Calculated properties

We ran DFT (PBEsol) on rhombohedral La2CrNiO6 in R-3 and found that its E_f is -2.56 eV per atom. When tetragonal Y2Se2Te in I-4m2 is calculated with WC (remark: doubtful: it includes the strain energy of another functional's geometry), the E_f is -1.50 eV per atom. When GeNi2O4 in I-42m is calculated with DFT (PBEsol) (remark: doubtful: it includes the strain energy of another functional's geometry), the E_f is -0.95 eV per atom. When orthorhombic ordered PbZr0.5Ti0.5O3 in Pmm2 is calculated with SCAN (remark: doubtful: it includes the strain energy of another functional's geometry), the E_f is -2.69 eV per atom. We ran DFT (PBEsol) on tetragonal Na3BrI2 in P4/mmm and found that its E_f is -1.35 eV per atom. We ran PBE+U on monoclinic Ca2MnGaO5 in Cc and found that its E_f is -2.72 eV per atom. When rhombohedral PbSi6C4Ge3 in R3m is calculated with DFT-LDA, the E_f is 0.16 eV per atom. When tetragonal ordered Zr0.25Hf0.75O2 in I-42d is calculated with MACE-MPA-0 (machine-learned potential), the E_f is -3.67 eV per atom. We ran DFT (PBE) on Cs2TlNiF6 in Fm-3m and found that its E_f is -2.20 eV per atom. We ran DFT (PBE) on tetragonal ordered Ge2.5Si0.5N4 in I-4 (remark: doubtful) and found that its E_f is -0.15 eV per atom. We ran DFT-LDA on orthorhombic Pb2SnTiO6 in Pmm2 (remark: doubtful: it includes the strain energy of another functional's geometry) and found that its E_f is -2.10 eV per atom. We ran SevenNet-l3i5 (machine-learned potential) on cubic perovskite SnTiO3 and found that its E_f is -2.18 eV per atom. We ran PBEsol+D3(BJ) on tetragonal ordered Mg0.5Hg0.5Cl2 in P-4m2 (remark: doubtful: it includes the strain energy of another functional's geometry) and found that its E_f is -1.28 eV per atom. When Cd2HgSe3 in I-4m2 is calculated with PET-OMAD-S (machine-learned potential), the E_f is -0.44 eV per atom. When HfZr2S6 in I4/mmm is calculated with DFT (PBE) (remark: doubtful: it includes the strain energy of another functional's geometry), the E_f is -1.31 eV per atom. We ran r²SCAN+rVV10 on Al2NBr in P-6m2 and found that its E_f is -0.62 eV per atom. When orthorhombic SnZn2Se3 in Immm is calculated with DFT (PBE) (remark: doubtful: it includes the strain energy of another functional's geometry), the E_f is -0.37 eV per atom. We ran DFT-LDA on Si3CO8 in C2 (remark: doubtful: it includes the strain energy of another functional's geometry) and found that its E_f is -2.62 eV per atom. We ran DFT (PBEsol) on Co3Cu3Sn2 in Amm2 and found that its E_f is 0.04 eV per atom. We ran PW91 on ZrTaC2 in P-3m1 (remark: doubtful: it includes the strain energy of another functional's geometry) and found that its E_f is -0.81 eV per atom. When HfPd4Te5Se5 in P3m1 is calculated with r²SCAN+rVV10, the E_f is -0.44 eV per atom. When trigonal NbMoS2Se2 in P3m1 is calculated with PBE+D3(BJ), the E_f is -0.91 eV per atom. When hexagonal BaAu2 in P6/mmm is calculated with SCAN (remark: doubtful: it includes the strain energy of another functional's geometry), the E_f is -0.90 eV per atom. We ran r2SCAN meta-GGA on W2RuPt in Pmm2 and found that its E_f is -0.08 eV per atom. When orthorhombic Hf2NbN3 in Cmcm is calculated with r²SCAN+rVV10 (remark: doubtful: it includes the strain energy of another functional's geometry), the E_f is -1.77 eV per atom. When trigonal ZrSi5C6 in P3m1 is calculated with RPBE (remark: doubtful: it includes the strain energy of another functional's geometry), the E_f is -0.12 eV per atom. When TiPb2NbO6 in Pmm2 is calculated with r2SCAN meta-GGA, the E_f is -2.42 eV per atom. When tetragonal NaPdPSe4 in I4/mcm is calculated with DFT (PBEsol), the E_f is -0.42 eV per atom. We ran DFT (PBEsol) on tetragonal Th2SbPTe2 in P-4m2 and found that its E_f is -1.09 eV per atom. When gamma′-Fe4C in Pm-3m (spins ferromagnetic) is calculated with DFT (PBEsol) (remark: doubtful: it includes the strain energy of another functional's geometry), the E_f is 0.10 eV per atom. When trigonal ordered ZrSSe0.5Te0.5 in P3m1 is calculated with PET-OMat-S (machine-learned potential) (remark: doubtful: it includes the strain energy of another functional's geometry), the E_f is -1.31 eV per atom. We ran SevenNet-0 (machine-learned potential) on CsCl-type TiPd and found that its E_f is -0.53 eV per atom.